DFT results

The reaction Cl* + H* → HCl(g) (recombinative desorption) at neighbouring atoms of two dimers in one row (Si-Cl and Si-H) on otherwise clean 1 ML Si/Ge(001)-(2×1) (lateral cell area of 2.56 nm²) was studied in HSE06-D3(BJ)//r2SCAN+rVV10 (remark: not checked against measurements; a state with two lone dangling bonds may have a lower, spin-polarized form), where its reaction energy (to the separated products) equals 2.67 eV, its reaction energy (to the adsorbed products, before desorption) equals 2.27 eV and its desorption energy of the gaseous product equals 0.40 eV.
Ta-doped 2H-WS2 (P63/mmc) with 3.12% of W sites substituted (5.7×10²⁰ cm⁻³) (layered bulk crystal, periodic neutral dopants, pristine r2SCAN+rVV10 cell, no SOC) was studied in LAK on r2SCAN+rVV10 geometries (remark: not checked against measurements), where its dopant scattering potential for holes (rms matrix element times cell volume, between states 0.57 Å⁻¹ apart and 0.52 eV from the band edge) equals 97 eV Å³.
gas-phase negative ion formation via e⁻ + AsOI2 → AsOI + I⁻ was studied in r2SCAN-D4//ωB97X-D3(BJ) (remark: not checked against measurements), where its thermochemical threshold energy at 0 K equals -2.34 eV.
The reaction WF6 → WF5* + F* at a full inhibitor layer of bis(dimethylamino)dimethylsilane (bound by SiMe2(NMe2)2 + H* → SiC4H12N* + C2H7N; 2.1 per nm²) on amorphous SiO2 surface bearing 4.1 OH groups per nm² (slab cell with a surface area of 1.45 nm²) was studied in rev-vdW-DF2//r2SCAN+rVV10 (remark: not checked against measurements; a product has no bond to the surface, and might desorb; a surface atom is drawn up, over an unknown barrier; one patch of a glass that a learned potential made; the slab has a lower form), where its reaction energy (from the separated reactants to the adsorbed products) equals -0.55 eV.
Within r2SCAN on r2SCAN+rVV10 geometries, a (10-10) slab in vacuum with 6 cation layers cleaved from bulk wurtzite ZnO (space group P6_3mc) ((2×1) surface cell, 1 extra O in peroxide form per face per 34 Å²) (remark: not checked against measurements) is found to have a surface energy (mean of both faces, relative to the crystal and free O2 at 0 K) of 1.61 J/m2, an energy relative to the bulk wurtzite (P63mc) phase and free O2 at 0 K of 280.9 meV per cation, an energy change from the bare film (per O added as a peroxide, taking up O2, negative if favorable) of 1.028 eV and a magnitude of the difference between its faces' vacuum levels of 0.00 eV.
Within harmonic transition-state theory on RPBE//rev-vdW-DF2, AlI3(a) → AlI2(a) + I(a) on the Mo(111) facet (remark: it probably has a faster way to split) is found to have a log10 of the forward rate constant in s⁻¹ (200 °C) of 11.6, a log10 of the forward rate constant in s⁻¹ (300 °C) of 11.7, a log10 of the forward rate constant in s⁻¹ (400 °C) of 11.8, a log10 of the backward rate constant in s⁻¹ (300 °C, per site at unit coverages) of 6.4 and a log10 of the reaction probability per collision from the gas (300 °C) of 0.0.
tantalum incorporated at one Al lattice site 5.3 Å beneath the Al3Ta(110) surface (Al-terminated) was studied in rev-vdW-DF2, where its height of Ta above the clean surface's top atoms equals -5.29 Å, its displacement of Ta from the lattice site equals 0.05 Å, its distance from Ta to the nearest Al equals 2.76 Å, its distance from Ta to the nearest Ta equals 2.84 Å, its Bader charge of Ta equals -0.27 e and its largest displacement of a host atom equals 0.11 Å.
C on Si's site next to interstitial H in diamond cubic Si in Fd-3m (charge 0, C3v symmetry, local vibrational mode: the 3rd highest of 4, 2-fold degenerate) was studied in RPBE at r2SCAN's lattice, where its harmonic wavenumber (64-site cell, one k-point) equals 632 cm-1.
Within HSE06 (relaxed in HSE06), interstitial hydrogen in amorphous indium gallium zinc oxide (In:Ga:Zn = 1:3:6) (averaged over sites) (remark: a learned potential made the glass; not checked against measurements; some of its traps are shallow in r2SCAN, and may ionise in a larger cell) is found to have an energy as a hydroxyl beside two trapped electrons less that as a hydride (charge -1) of -0.29 eV.
the gas-phase dissociative ionization e⁻ + GaMe(SiMe3) → GaMe + SiMe3⁺ + 2 e⁻ was studied in PBE0-D3(BJ)//ωB97X-D3(BJ) (remark: not checked against measurements), where its thermochemical threshold energy at 0 K equals 7.52 eV.
An O atom (bonded to 2 In, 1 Ga and 1 Zn; 3.23 Å from the defect) at interstitial H (charge +1; as a hydroxyl; nearest metals Ga at 2.4 Å, In at 2.5 Å, Zn at 2.6 Å, In at 2.6 Å and Zn at 3.0 Å) in amorphous In-Ga-Zn oxide (In:Ga:Zn = 2:1:1) was studied in HSE06 on r2SCAN geometries (remark: such values missed their lab check; a learned potential made the glass), where its quadrupole coupling C_Q of ¹⁷O equals -3.32 MHz.
The reaction Hf(OtBu)4 → C16H35HfO4* + H* (by C-H scission; Hf(OtBu)4 = tetrakis(tert-butoxo)hafnium) at a full inhibitor layer of aniline (bound by aniline → C6H6N* + ½ H2; 5.4 per nm²) on clean (111) facet of Cu (slab cell with a surface area of 1.48 nm²) was studied in optB88-vdW//r2SCAN+rVV10 (remark: not checked against measurements; a surface atom is drawn up, over an unknown barrier; from a constrained structure, not a true saddle), where its transition-state energy (relative to the separated reactants) equals 2.42 eV, its activation barrier (from the adsorbed state) equals 3.43 eV and its shift of the transition-state energy by the inhibitor (inhibited less uninhibited surface, each at its best site) equals 2.26 eV.
Within rev-vdW-DF2, the reaction 3/2 RuSi(s) + Ru(tmm)(CO)3(g) → 3/2 SiO2(s) + 5/2 Ru(s) + 11/2 C(s) + 3/2 CH4(g) (tmm: trimethylenemethane) (remark: this method missed its lab check, putting depositions too far uphill) is found to have an electronic reaction energy of -8.85 eV, a reaction free energy with each gas at 1 bar (200 °C) of -8.36 eV, a reaction free energy with each gas at 1 bar (300 °C) of -8.26 eV and a reaction free energy with each gas at 1 bar (400 °C) of -8.16 eV.
CCHC(C)CH(C)O(a) → CCHC(C)CHC(a) + O(a) on the Ru(10-11) facet was studied in harmonic transition-state theory on RPBE//rev-vdW-DF2, where its log10 of the forward rate constant in s⁻¹ (200 °C) equals 10.7, its log10 of the forward rate constant in s⁻¹ (300 °C) equals 11.2, its log10 of the forward rate constant in s⁻¹ (400 °C) equals 11.5 and its log10 of the backward rate constant in s⁻¹ (300 °C, per site at unit coverages) equals -4.2.
Within r2SCAN ΔSCF on r2SCAN+rVV10 geometries, a surface Al atom (bonded to 6 Ru and 4 Al, and to Cl of the adsorbate; level with the adsorbate-free surface's top heavy atom) beside adsorbed atomic Cl on RuAl(110) (clean surface) (at a coverage of 1.00/nm²) (remark: its lab check passed, but had no case like this) is found to have a core-level Al 2p3/2 binding-energy shift (relative to the substrate's own line) of 0.67 eV, an initial-state part of the Al 2p3/2 shift (relative to the substrate's own line) of 0.81 eV and a final-state (screening) part of the Al 2p3/2 shift (relative to the substrate's own line) of -0.14 eV.
Within PBEsol ΔSCF on r2SCAN+rVV10 geometries, a Cl atom (in Cl3Hf; bonded to Hf, and to Al of the surface; accepting an H bond from O; one of 2 alike) of the adsorbed product of the step O-H* + HfCl4 → O-HfCl3* + HCl on hydroxylated α-Al2O3(1-102) (4.1 terminal OH/nm², 4.1 bridging OH/nm²) (at a coverage of 0.82/nm²) (remark: its lab check passed, but had no case like this; the product may have lower forms) is found to have a core-level Cl 2p3/2 binding energy (from the vacuum level of the adsorbate-free surface, calibrated to one measured line) of 204.13 eV.